First-principles data

r²SCAN predicts that rhombohedral NiPt in R-3m has a theoretical density of 15.74 g/cm3, an energy relative to competing phases of 20 meV atom⁻¹, an E_coh of 5.28 eV/atom and a DOS at EF of 0.61 per eV per atom.